{"compound": "amorphous InGaZnO4", "system": "O atom (bonded to 1 In, 1 Ga and 1 Zn; 3.72 Å from the defect) at interstitial H (charge -1; as a hydroxyl; nearest metals Ga at 2.4 Å, In at 2.6 Å, Ga at 2.7 Å, Zn at 2.8 Å and In at 3.3 Å)", "method": "HSE06 on r2SCAN geometries", "remark": "such values missed their lab check; a learned potential made the glass; it may ionize in a larger cell; metals trap two of the electrons, and in HSE06 such forms are almost never as stable as charge +1", "C_Q(¹⁷O) [MHz]": 5.34}
{"compound": "amorphous In-Ga-Zn oxide (In:Ga:Zn = 1:3:2)", "system": "O atom (bonded to 1 In and 2 Ga; 2.18 Å from the defect) at interstitial H (charge +1; as a hydroxyl; nearest metals Ga at 2.4 Å, Zn at 2.5 Å, Ga at 2.9 Å, In at 3.0 Å and In at 3.0 Å)", "method": "HSE06 on r2SCAN geometries", "remark": "such values missed their lab check; a learned potential made the glass", "C_Q(¹⁷O) [MHz]": 5.00}
{"compound": "amorphous In-Ga-Zn oxide (In:Ga:Zn = 1:3:6)", "system": "O atom (bonded to 1 Ga and 3 Zn; 3.02 Å from the defect) at an O vacancy (charge +2; the missing O was bonded to 2 Ga and 2 Zn; nearest metals Zn at 2.4 Å, Ga at 2.4 Å, Zn at 2.5 Å, Ga at 3.0 Å and Zn at 3.1 Å)", "method": "r2SCAN", "remark": "such values missed their lab check; a learned potential made the glass", "C_Q(¹⁷O) [MHz]": -3.00, "electric field gradient asymmetry parameter": 0.86}
{"compound": "amorphous oxide with a metal composition of In:Ga:Zn = 2:1:3", "system": "O atom (bonded to 1 In and 3 Zn at 1.89 to 2.23 Å), quenched sample no. 1, free of defects", "method": "r2SCAN", "remark": "such values missed their lab check; a learned potential made the glass", "C_Q(¹⁷O) [MHz]": -2.70, "electric field gradient asymmetry parameter": 0.68}
{"compound": "In-Zn-O in the amorphous phase (In:Zn at. ratio 1:3)", "system": "O atom (bonded to 2 In and 2 Zn; 3.17 Å from the defect) at interstitial H (charge -1; as a hydroxyl; nearest metals Zn at 2.6 Å, In at 2.7 Å, In at 2.8 Å, Zn at 2.9 Å and Zn at 2.9 Å)", "method": "HSE06 on r2SCAN geometries", "remark": "such values missed their lab check; a learned potential made the glass; it may ionize in a larger cell; metals trap two of the electrons, and in HSE06 such forms are almost never as stable as charge +1", "C_Q(¹⁷O) [MHz]": -2.27}
{"compound": "amorphous oxide with a metal composition of In:Ga:Zn = 3:1:2", "system": "O atom (bonded to 3 In; 3.48 Å from the defect) at interstitial H (charge +1; as a hydroxyl; nearest metals Zn at 2.3 Å, Zn at 2.3 Å, In at 2.6 Å, In at 2.9 Å and In at 3.0 Å)", "method": "LAK on r2SCAN geometries", "remark": "such values missed their lab check; a learned potential made the glass", "C_Q(¹⁷O) [MHz]": 3.90}
{"compound": "amorphous oxide with a metal composition of In:Ga:Zn = 3:2:1", "system": "O atom (bonded to 1 In, 1 Ga and 1 Zn at 1.85 to 2.09 Å), quenched sample no. 2, free of defects", "method": "HSE06 on r2SCAN geometries", "remark": "such values missed their lab check; a learned potential made the glass", "C_Q(¹⁷O) [MHz]": 5.76}
{"compound": "amorphous oxide with a metal composition of In:Ga:Zn = 10:1:1", "system": "O atom (bonded to 3 In; 3.52 Å from the defect) at an O vacancy holding one H (charge +1; as H on metal; the missing O was bonded to 3 In; nearest metals In at 2.1 Å, In at 2.2 Å, In at 2.3 Å, In at 3.5 Å and In at 3.8 Å)", "method": "HSE06 on r2SCAN geometries", "remark": "such values missed their lab check; a learned potential made the glass", "C_Q(¹⁷O) [MHz]": 5.66}
{"compound": "amorphous oxide with a metal composition of In:Ga:Zn = 4:1:1", "system": "O atom (bonded to 2 In and 2 Zn at 1.99 to 2.25 Å), quenched sample no. 1, free of defects", "method": "r2SCAN with semicore states", "remark": "such values missed their lab check; a learned potential made the glass; the sign means little, as η is near 1", "C_Q(¹⁷O) [MHz]": -1.55}
{"compound": "amorphous In-Ga-Zn oxide (In:Ga:Zn = 5:1:3)", "system": "O atom (bonded to 3 In; 3.03 Å from the defect) at an O vacancy holding one H (charge +1; as H on metal; the missing O was bonded to 3 In and 1 Zn; nearest metals In at 2.0 Å, In at 2.4 Å, In at 2.5 Å, Zn at 2.9 Å and In at 3.4 Å)", "method": "LAK on r2SCAN geometries", "remark": "such values missed their lab check; a learned potential made the glass; the structure isn't a minimum in HSE06", "C_Q(¹⁷O) [MHz]": 4.34}
{"compound": "amorphous oxide with a metal composition of In:Ga:Zn = 3:1:1", "system": "O atom (bonded to 2 In and 1 Zn at 1.97 to 2.26 Å), quenched sample no. 2, free of defects", "method": "r2SCAN", "remark": "such values missed their lab check; a learned potential made the glass", "C_Q(¹⁷O) [MHz]": 3.47, "electric field gradient asymmetry parameter": 0.43}
{"compound": "amorphous oxide with a metal composition of In:Ga:Zn = 1:1:4", "system": "O atom (bonded to 4 Zn; 3.95 Å from the defect) at an O vacancy (charge +2; the missing O was bonded to 1 In and 3 Zn; nearest metals In at 2.0 Å, Zn at 2.4 Å, Zn at 2.4 Å, Zn at 2.5 Å and Zn at 3.1 Å)", "method": "HSE06 on r2SCAN geometries", "remark": "such values missed their lab check; a learned potential made the glass", "C_Q(¹⁷O) [MHz]": -2.06}
{"compound": "In-Ga-O in the amorphous phase (In:Ga at. ratio 1:2)", "system": "O atom (bonded to 1 In and 2 Ga; 3.46 Å from the defect) at an O vacancy (charge 0; the missing O was bonded to 2 In and 2 Ga; nearest metals Ga at 1.5 Å, In at 1.9 Å, In at 2.3 Å, Ga at 2.5 Å and Ga at 3.4 Å)", "method": "LAK on r2SCAN geometries", "remark": "such values missed their lab check; a learned potential made the glass", "C_Q(¹⁷O) [MHz]": 2.50}
{"compound": "In-Ga-O in the amorphous phase (In:Ga at. ratio 1:5)", "system": "O atom (bonded to 1 In and 2 Ga at 1.85 to 2.13 Å) (the 3rd highest in coupling of 3 such), quenched sample no. 2, free of defects", "method": "LAK on r2SCAN geometries", "remark": "such values missed their lab check; a learned potential made the glass", "C_Q(¹⁷O) [MHz]": 5.03}
{"compound": "amorphous Ga-Zn oxide (Ga:Zn = 1:2)", "system": "O atom (neighbours Zn at 1.86 Å (which has 3 O), Ga at 1.87 Å (4 O), Ga at 1.97 Å (4 O); 2.21 Å from the defect) at an O vacancy (charge +2; the missing O was bonded to 1 Ga and 3 Zn; nearest metals Ga at 2.1 Å, Zn at 2.2 Å, Zn at 2.4 Å, Zn at 3.1 Å and Zn at 3.1 Å)", "method": "LAK on r2SCAN geometries", "remark": "such values missed their lab check; a learned potential made the glass; the sign means little, as η is near 1", "C_Q(¹⁷O) [MHz]": 4.80, "electric field gradient asymmetry parameter": 0.99}
{"compound": "Ga2O3 with an amorphous structure", "system": "O atom (bonded to 3 Ga at 1.84 to 1.92 Å) (the 2nd highest in coupling of 3 such), quenched sample no. 4, free of defects", "method": "HSE06 on r2SCAN geometries", "remark": "such values missed their lab check; a learned potential made the glass", "C_Q(¹⁷O) [MHz]": 4.17}